Computed values

With r2SCAN+SOC, we obtain for Li2BeH4 (lithium beryllium hydride) (space group P2_1/c, no. 14) a r2SCAN gap with the coupling of 5.07 eV.

Calculations on C6H4Cu2N4S2 (space group P21/c) with r2SCAN+SOC yield a r2SCAN gap with the coupling of 1.04 eV.

With r2SCAN+SOC, we obtain for Sr11InP9 (space group Iba2) a r2SCAN gap with the coupling of 1.65 eV.

Calculations on B7CsLi4Na2O14 (space group P-1, no. 2) with r2SCAN+SOC yield a r2SCAN gap with the coupling of 5.47 eV.

With r2SCAN+SOC, we obtain for KNaAgCl3 (potassium sodium silver chloride) (space group P2_1/m, no. 11) a r2SCAN gap with the coupling of 2.92 eV.

Calculations on TiSnSe3 (space group Pnma) with r2SCAN+SOC yield a r2SCAN gap with the coupling of 0.21 eV.

With r2SCAN+SOC, we obtain for KLiYCl5 (potassium lithium yttrium chloride) (space group C2/c, no. 15) a r2SCAN gap with the coupling of 5.35 eV.

Calculations on the Ba-Au-Bi compound Ba2AuBi (space group Fm-3m, no. 225) with r2SCAN+SOC yield a r2SCAN gap with the coupling of 0.53 eV.

With r2SCAN+SOC, we obtain for BiGeS3Tl (space group P2_1/m, no. 11) a r2SCAN gap with the coupling of 0.56 eV.

Calculations on C12H26Br2N2O2 (space group P-1) with r2SCAN+SOC yield a r2SCAN gap with the coupling of 5.53 eV.

With r2SCAN+SOC, we obtain for PbPd2Pa2S6 (lead palladium protactinium sulfide) (space group P-1, no. 2) a r2SCAN gap with the coupling of 0.76 eV.

Measurements on Ag2BaGeSe4 (I222) find a band gap of 1.57 eV (orthorhombic). With r2SCAN+SOC, we obtain for Ag2BaGeSe4 (space group I222, no. 23) a r2SCAN gap with the coupling of 0.42 eV.

With r2SCAN+SOC, we obtain for BaCuS2TeY (space group Cmcm, no. 63) a r2SCAN gap with the coupling of 0.88 eV.

Calculations on ordered LiInTe0.5Se1.5 (space group C2, no. 5) with r2SCAN+SOC yield a r2SCAN gap with the coupling of 1.87 eV.

Calculations on RbLiSeF6 (space group P312) with r2SCAN+SOC yield a r2SCAN gap with the coupling of 4.65 eV.

Calculations on K2CaV2O7 (potassium calcium vanadium oxide) (space group P-1, no. 2) with r2SCAN+SOC yield a r2SCAN gap with the coupling of 3.79 eV.